Calculated properties

MoVBa₂O₆ in Fm3̄m, #225 | r²SCAN | shear modulus of elasticity: 102 GPa | Young's modulus (Y): 249 GPa
Lu3GeS2 in Immm | r²SCAN | shear modulus of elasticity: 64 GPa | Young's modulus (Y): 156 GPa
Au₅Sc₆ in Immm, #71 | r²SCAN | shear modulus of elasticity: 33 GPa | Young's modulus (Y): 90 GPa
WO₂ (tungsten dioxide) in P6₃/mmc, #194 | r²SCAN+U | shear modulus of elasticity: 54 GPa | Young's modulus (Y): 136 GPa
Ti₈Al₃O₁₆ in P4̄m2, #115 | r²SCAN | shear modulus of elasticity: 77 GPa | Young's modulus (Y): 201 GPa
ZnBe2Se3 in Imm2 | r²SCAN | shear modulus of elasticity: 46 GPa | Young's modulus (Y): 114 GPa
BiScLi in F4̄3m, #216 | r²SCAN | shear modulus of elasticity: 28 GPa | Young's modulus (Y): 71 GPa
CaIrSi3 in I4mm | r²SCAN | shear modulus of elasticity: 47 GPa | Young's modulus (Y): 124 GPa
Sc₃Sb₂S in P3̄m1, #164 | r²SCAN | shear modulus of elasticity: 48 GPa | Young's modulus (Y): 120 GPa
MgSi₂H₂Br₂ in R3̄m, #166 | r²SCAN+rVV10 | shear modulus of elasticity: 15 GPa | Young's modulus (Y): 37 GPa
GaIn₈Ag₃ in P422, #89 | GGA-PBEsol | shear modulus of elasticity: 18 GPa | Young's modulus (Y): 49 GPa
V₂BiYO₈ in I4̄, #82 | r²SCAN | shear modulus of elasticity: 57.1 GPa | Young's modulus (Y): 152 GPa